Simulation summary

Formula & Symmetry & System & Method & Remark & Result & expt. \\
\hline
6H-ZnSe & - & +1.5% [1-100] uniaxial strain & DFT-PBEsol & - & direction-averaged hole mass m$_h$ (harmonic mean) 0.240 m₀; strain energy 1.072 meV per atom; stress along the uniaxial loading direction (positive for tension) 1.192 GPa & unstrained ZnSe (zincblende, F-43m): hole mass 0.6 m_e (300 K) \\
Sr$_2$H$_3$I & P-3m1 & - & DFT (r2SCAN) & - & direction-averaged hole mass m$_h$ (harmonic mean) 0.372 m₀ & - \\
Al$_3$Nb$_3$N$_8$ & R-3m & - & DFT-PBE & - & direction-averaged hole mass m$_h$ (harmonic mean) 0.605 m₀ & - \\
Zn$_2$InAlO$_5$ & P6$_3$/mmc & - & r2SCAN+rVV10 & - & direction-averaged hole mass m$_h$ (harmonic mean) 1.298 m₀ & - \\
CdZnSc$_4$O$_8$ & F-43m & - & DFT-PBE & doubtful & direction-averaged hole mass m$_h$ (harmonic mean) 0.938 m₀ & - \\
SiO2 & Cmcm & +1% biaxial strain in the (100) plane, other dimensions held & DFT-PBEsol & doubtful & direction-averaged hole mass m$_h$ (harmonic mean) 2.040 m₀ & - \\
Mg$_2$TiGeO$_6$ & R3 & - & DFT (LDA) & doubtful: the differences between the cells may be largely numerical noise or rounding & direction-averaged hole mass m$_h$ (harmonic mean) 1.557 m₀ & - \\
InGaPAs & I2$_1$2$_1$2$_1$ & -0.5% [010] uniaxial strain & DFT-PBEsol & - & direction-averaged hole mass m$_h$ (harmonic mean) 0.075 m₀; strain energy 0.136 meV per atom; stress along the uniaxial loading direction (positive for tension) -0.325 GPa & - \\
ordered Ga$_{0.75}$Al$_{0.25}$As & Cm & +1.5% [001] uniaxial strain & DFT-PBE & - & direction-averaged hole mass m$_h$ (harmonic mean) 0.118 m₀ & - \\
ZnPb$_3$O$_4$ & P4mm & +1% uniaxial deformation along [100], cell otherwise fixed & revPBE+D3(BJ) & - & direction-averaged hole mass m$_h$ (harmonic mean) 2.825 m₀; strain energy 0.476 meV per atom; stress along the uniaxial loading direction (positive for tension) 0.874 GPa & - \\
Mg$_2$SnSiN$_4$ & C2 & +1.2% isotropic strain within the (001) plane & DFT-PBE & - & direction-averaged hole mass m$_h$ (harmonic mean) 4.280 m₀; strain energy 2.839 meV per atom; half-trace of the in-plane stress tensor (compression negative) 3.108 GPa & - \\
GeZrO$_4$ & P2$_1$/m & - & DFT-PBE & doubtful & direction-averaged hole mass m$_h$ (harmonic mean) 2.938 m₀ & - \\